crystal  symmetry  case  expt.  functional  computed electronic band gap [eV]
Th2S2SeH2  R-3m  ultrathin sheet, 1-layer slab  -  HSE06+D3(BJ)  3.65
HfTa3C2As2  P3m1  -  -  HISS  0.00
SnZnBa(11-20) surface  P6_3/mmc  film thickness 9.3 Å  -  HSE06  0.51
Mo3TaTi(100) surface  Fmm2  film thickness 9.5 Å  -  HSE06  0.00
palladium monosilicide  P4/nmm  -  PdSi (B31, Pnma): band gap = 0 eV (a metal, no gap)  HSE06  0.00
C14 Ni3Nb2Si(10-10) surface  -  film thickness 4.2 Å  -  HSE06  0.00
Mg4AsSe2I  I-4  -  -  PBEsol  1.78
AlCo2YC(100) surface  Cmcm  film thickness 3.8 Å  -  r²SCAN+rVV10  0.00
chromium monosilicide(101) surface  P4/nmm  film thickness 10.3 Å  bulk CrSi (P213): band gap = 0 eV (metallic, no gap)  r2SCAN  0.00
ordered Sc0.5Ga0.5N  Cm  -  -  r2SCAN  2.30
WCa2O5(001) surface  C2  film thickness 10.7 Å  -  HSEsol  5.06
FeMg2BaH8  P-3m1  -  -  HSE06  3.56
V2HfP(110) surface  Cmcm  film thickness 12.6 Å  -  BEEF-vdW  0.00
PdV6Ta2  Immm  -  -  vdW-DF2  0.00
ordered Sn0.5Ge0.5Te(010) surface  Cm  film thickness 4.3 Å  -  HSE06  0.93
SrNiGe2  R-3m  (11-20) surface, 6.0 Å film  -  r2SCAN  0.00
AlNi2P(001) surface  P2_1/c  film thickness 7.8 Å  -  HSE06  0.00
CoFe3B4  Cm  -  -  LDA  0.00
SnZnRhIr(110) surface  F-43m  film thickness 6.6 Å  -  r2SCAN  0.00
Cu6Ba2P3  P-62m  -  -  HSE06  0.00
Al2Cu3Pd4(10-10) surface  P-3m1  film thickness 10.9 Å  -  HSE06  0.00
Nb4O5  P4_2/nmc  -  -  HSE06  0.00
RhPt3Pd3  R-3  -  -  HSE06  0.00
Pt2Al3  P-3m1  (11-20) surface, 6.3 Å film  -  PBEsol  0.00